Calculated properties

## Xe [Im-3m]
SCAN+rVV10 results
average volume per atom: 58 Å^3/atom

## GaNa$_{4}$Br$_{5}$ [C2/m]
PET-OMat-S (machine-learned potential) results
shear modulus (VRH average): 10.30 GPa
modulus of elasticity (Hill average): 26.12 GPa
Poisson's ratio (Hill): 0.268
longitudinal wave speed c$_{L}$ in a polycrystal: 3.155 km s⁻¹
transverse acoustic velocity v$_{T}$ in polycrystalline form: 1.776 km s⁻¹
Debye temperature from elastic constants: 192.5 K